Calculated properties

According to optB88-vdW, a neutral Hf-on-Pt antisite in Hf6PtSn in Pm-3 (32-atom cell, from the pure elements) (remark: doubtful: it includes the strain energy of another functional's geometry) has a defect formation energy of 3.38 eV. According to DFT-PBEsol, neutral zinc on the cadmium site (Zn_Cd) in Cd1 Mg1 Se3 Zn1 in P6₃mc, no. 186 (36-atom supercell, referenced to the pure elements) has a defect formation energy of -0.25 eV. At the r²SCAN+SOC level, a neutral native copper interstitial (Cuᵢ) in Cu1 Ga3 Ir4 La2 in P4̄m2, no. 115 (30-atom supercell, referenced to the pure elements) (remark: doubtful: it includes the strain energy of another functional's geometry) shows a defect formation energy of 1.44 eV. According to MS-B86bl, a neutral interstitial hydrogen atom (Hᵢ) in Pt1 S8 Sn2 Ti1 in P2/m, no. 10 (24-atom supercell, referenced to the pure elements) (remark: doubtful: it includes the strain energy of another functional's geometry) has a defect formation energy of 0.36 eV. According to DFT-r2SCAN, a neutral native sulfur interstitial (Sᵢ) in Cs2 Ni3 S4 in Fmmm, no. 69 (36-atom supercell, referenced to the pure elements) has a defect formation energy of 0.51 eV. According to DFT-r2SCAN, neutral silver on the indium site (Ag_In) in Ag1 In1 Mg3 in Pm3̄m, no. 221 (30-atom supercell, referenced to the pure elements) (remark: doubtful) has a defect formation energy of -0.23 eV. At the PET-OMat-S (machine-learned potential) level, a neutral vacant bismuth site (Va_Bi) in Bi1 K1 P2 S6 in P2₁, no. 4 (40-atom supercell, referenced to the pure elements) shows a defect formation energy of 2.63 eV. According to rVV10, a neutral vacant tellurium site (Va_Te) (site 3 of 3) in Mo2 Re2 S5 Te3 in Pm, no. 6 (48-atom supercell, referenced to the pure elements) has a defect formation energy of 0.79 eV. At the OFR2 level, neutral palladium on the aluminum site (Pd_Al) in Al3 Cu1 Ni1 Pd1 Y3 in P3, no. 143 (27-atom supercell, referenced to the pure elements) (remark: doubtful: it includes the strain energy of another functional's geometry) shows a defect formation energy of -0.05 eV. At the r²SCAN+rVV10 level, a neutral Pb vacancy (site 4 of 4) in Pb7Se5Te2 in C2/m (42-atom cell, from the pure elements) shows a defect formation energy of 2.34 eV. At the SevenNet-0 (machine-learned potential) level, neutral copper on the titanium site (Cu_Ti) (next to 8 Ru) in Cu1 Ru2 Ti3 in P4/mmm, no. 123 (24-atom supercell, referenced to the pure elements) shows a defect formation energy of 1.51 eV. At the DFT-PBEsol level, a neutral vacant cadmium site (Va_Cd) (site 2 of 2) in ordered Cd₀.₇₅Zn₀.₂₅O in Cmmm, no. 65 (32-atom supercell, referenced to the pure elements) (remark: doubtful) shows a defect formation energy of 3.67 eV. According to DFT-r2SCAN, neutral rhodium on the magnesium site (Rh_Mg) (next to 8 Mg and 2 Rh) in La1 Mg9 Rh3 in P1̄, no. 2 (26-atom supercell, referenced to the pure elements) has a defect formation energy of -0.76 eV. According to DFT-r2SCAN, a neutral interstitial hydrogen atom (Hᵢ) in As2 C2 Hf3 V1 in P3m1, no. 156 (32-atom supercell, referenced to the pure elements) has a defect formation energy of 0.53 eV. At the DFT-HSE06 level, a neutral H interstitial in La5GeSe4 in I4/m (30-atom cell, from the pure elements) (remark: doubtful: it includes the strain energy of another functional's geometry) shows a defect formation energy of -0.01 eV. At the DFT-PBEsol level, a neutral Bi vacancy (12-fold site) in Ba5Bi2O2 in P4/mmm (36-atom cell, from the pure elements) shows a defect formation energy of 3.17 eV. According to DFT (LDA), neutral cobalt on the iridium site (Co_Ir) in Co3 Ir1 Ni4 in C2/m, no. 12 (32-atom supercell, referenced to the pure elements) (remark: doubtful: it includes the strain energy of another functional's geometry) has a defect formation energy of -0.04 eV. According to MS-B86bl, a neutral As-on-Al antisite (site 2 of 3) in Ga2Al3P4As in Imm2 (30-atom cell, from the pure elements) (remark: doubtful: it includes the strain energy of another functional's geometry) has a defect formation energy of 2.81 eV. According to DFT (LDA), a neutral Co-on-Fe antisite (site 4 of 5) in Fe5Co3Pt8 in Pm (32-atom cell, from the pure elements) (remark: doubtful: it includes the strain energy of another functional's geometry) has a defect formation energy of 0.33 eV. According to vdW-DF3-opt1, a neutral vacant copper site (Va_Cu) in B1 Cu1 Ir1 in Fdd2, no. 43 (24-atom supercell, referenced to the pure elements) (remark: doubtful: it includes the strain energy of another functional's geometry) has a defect formation energy of 0.87 eV. According to PET-OMat-S+D3(BJ) (machine-learned potential), a neutral vacant selenium site (Va_Se) (site 5 of 5) in Mg1 Se5 Te2 Zn6 in R3m, no. 160 (42-atom supercell, referenced to the pure elements) has a defect formation energy of 3.58 eV. According to optB88-vdW, a neutral Ti vacancy (next to 2 Ge, 8 Si and 4 Ti) in Ti3VGeSi7 in P2 (36-atom cell, from the pure elements) (remark: doubtful: it includes the strain energy of another functional's geometry) has a defect formation energy of 3.36 eV. At the SevenNet-l3i5 (machine-learned potential) level, a neutral vacant yttrium site (Va_Y) in Ni1 Ru1 Y2 in Fm3̄m, no. 225 (32-atom supercell, referenced to the pure elements) shows a defect formation energy of 2.78 eV. At the PET-OMat-S+D3(BJ) (machine-learned potential) level, a neutral native gallium interstitial (Gaᵢ) in As3 Ga1 In3 Sb1 in P1, no. 1 (32-atom supercell, referenced to the pure elements) shows a defect formation energy of 1.30 eV. According to DFT (LDA), a neutral interstitial carbon atom (Cᵢ) in Ba6 Rh1 Sb2 in P31m, no. 157 (27-atom supercell, referenced to the pure elements) (remark: doubtful: it includes the strain energy of another functional's geometry) has a defect formation energy of 0.67 eV. At the DFT-r2SCAN level, a neutral Y-on-Pt antisite in Y2PtAg in P4/mmm (32-atom cell, from the pure elements) shows a defect formation energy of 3.57 eV. According to r²SCAN+D4+SOC, a neutral vacant phosphorus site (Va_P) (site 1 of 4) in As1 Ga3 In1 P3 in Cm, no. 8 (32-atom supercell, referenced to the pure elements) (remark: doubtful: it includes the strain energy of another functional's geometry) has a defect formation energy of 4.19 eV. According to DFT-r2SCAN, a neutral vacant tellurium site (Va_Te) in Mg2 O5 Te1 in C2/c, no. 15 (48-atom supercell, referenced to the pure elements) has a defect formation energy of 13.00 eV. According to DFT-PBEsol, a neutral vacant oxygen site (Va_O) (site 1 of 2) in Ba2 Ca1 O6 Ru1 in I4/m, no. 87 (30-atom supercell, referenced to the pure elements) (remark: not the ground state) has a defect formation energy of 2.53 eV. According to r²SCAN+D3(BJ), a neutral vacant nitrogen site (Va_N) (site 5 of 6) in Al5 Ga1 N6 in Amm2, no. 38 (48-atom supercell, referenced to the pure elements) (remark: doubtful: it includes the strain energy of another functional's geometry) has a defect formation energy of 6.06 eV. At the PET-OMat-S (machine-learned potential) level, a neutral vacant vanadium site (Va_V) (site 2 of 4) in Ta3 Ti1 V8 in P3m1, no. 156 (36-atom supercell, referenced to the pure elements) shows a defect formation energy of 2.25 eV. At the DFT (LDA) level, a neutral vacant cadmium site (Va_Cd) (site 2 of 2) in Cd2 Mg1 O7 Zn4 in Cm, no. 8 (42-atom supercell, referenced to the pure elements) (remark: doubtful: it includes the strain energy of another functional's geometry) shows a defect formation energy of 3.20 eV.